| formula | space group | system | method | remark | result |
|---|---|---|---|---|---|
| WS$_{2}$ | - | atomically thin sheet | rSCAN | - | ionization energy 5.96 eV |
| SnSiGe2 | I-42d | +1% uniaxial strain along [001] | GGA-PBE | - | unit cell dimension a 5.891 angstrom; unit cell dimension c 11.84 angstrom; ρ$_{calc}$ 4.723 g/cm³; avg. NN distance r$_{NN}$ 2.503 angstrom; shortest Ge–neighbor distance in the first coordination shell 2.447 angstrom; maximum first-shell Ge–neighbour separation r$_{max}$ 2.672 angstrom |
| VRu$_{2}$TaO$_{8}$ | Cmm2, No. 35 | in the unit cell of VNb$_{2}$TaO$_{8}$ | r²SCAN | doubtful | DOS near E$_{F}$ (about ±0.4 eV) 0.397 states/eV per atom; DOS spin polarization near E$_{F}$ -18.56 % |
| WMoS$_{3}$Se | P3m1, No. 156 | (0001) in-plane biaxial strain of +1.6% | PBE+D3(BJ) | - | ε$_{zz}$ (z normal to the (0001) plane) -0.534 % |